According to HSE06, the Ti2Rh3 (001) surface (space group I4/mmm, No. 139) (film thickness 14.9 Å) has a work function of 4.18 eV.
According to r2SCAN, the (100) surface of HfZn8 (space group I4/mmm) (8.3 Å film) has a work function of 4.36 eV.
According to rev-vdW-DF2, the (11-20) surface of HfZrCTe (space group P-3m1) (3.5 Å film) has a work function of 4.10 eV.
At the LDA level, the (100) surface of MgAgCu2 (space group I4/mmm) (5.8 Å film) (remark: doubtful: the k-mesh, or the interpolation on it, may be too coarse) shows a work function of 4.07 eV.
According to MS-PBEl, the CeCu2Si2 (100) surface (space group I4/mmm, No. 139) (film thickness 6.0 Å) has a work function of 3.86 eV.
At the HSE06 level, the Cu6InSn (11-20) surface (space group P-6m2, No. 187) (film thickness 13.6 Å) shows a work function of 4.27 eV.
At the AM05 level, a slab model of the (11-20) surface of Co3Cu (≈7-Å-thick layer, film plane {110} in the underlying cubic frame, outermost Cu exchanged for Pd) shows a work function of 4.10 eV.
According to PBEsol, the Ta8Ni (110) surface (space group I4/mmm, No. 139) (film thickness 20.2 Å) has a work function of 4.93 eV.
At the vdW-DF-cx level, the Ni2HfSi (001) surface (space group Pmma, No. 51) (film thickness 18.1 Å) shows a work function of 3.58 eV.
At the r2SCAN level, the NiSn (11-20) surface (space group P63/mmc, No. 194) (film thickness 13.7 Å) shows a work function of 4.57 eV.
At the HSE06 level, the SrLa2P (11-20) surface (space group R3m, No. 160) (film thickness 6.1 Å) shows a work function of 2.53 eV.
According to r2SCAN, the V3Se4 (0001) surface (space group P63/m, No. 176) (film thickness 5.0 Å) has a work function of 4.80 eV.
According to r2SCAN, the La3CrAl3Ge2 (10-10) surface (space group P-62m, No. 189) (film thickness 6.2 Å) has a work function of 2.71 eV.
At the HSEsol level, a slab model of the (101) surface of ZrRh5Al4 (thickness t ≈ 9 Å (ordered-cell indices)) shows a work function of 3.74 eV.
At the r2SCAN level, a (010) film of SrAg2In5 (about 12 Å thick (on the ordered crystal's own axes)) shows a work function of 4.04 eV.
At the PBEsol level, the (110) surface of Co2PtNi2 (space group I4/mmm) (7.3 Å film) shows a work function of 5.11 eV.
According to HSE06, the (100) surface of HfTaN (space group P4/nmm) (4.9 Å film) has a work function of 3.15 eV.
At the r²SCAN+rVV10 level, the LaRuCoB2 (100) surface (space group I-4m2, No. 119) (film thickness 5.6 Å) shows a work function of 4.04 eV.
At the r2SCAN level, the Ca2Zn3Al (010) surface (space group Cm, No. 8) (film thickness 8.9 Å) shows a work function of 3.60 eV.
At the TASK level, the La2Au2Ga (100) surface (space group P4/mbm, No. 127) (film thickness 15.7 Å) shows a work function of 2.28 eV.
According to r2SCAN, the (11-20) surface of Sr2MgZn (space group R3m) (4.7 Å film) has a work function of 2.71 eV.
At the optB88-vdW level, the WTi3Mo2C6 (110) surface (space group C2/m, No. 12) (film thickness 8.6 Å) shows a work function of 4.18 eV.
At the PBEsol level, the FeCo2Pt (110) surface (space group P4mm, No. 99) (film thickness 5.6 Å) shows a work function of 5.05 eV.
According to HSE06, the (11-20) surface of CoNi5 (space group P-6m2) (4.9 Å film) (remark: doubtful: the run may have ended in a false, metastable or unconverged electronic or spin state) has a work function of 4.22 eV.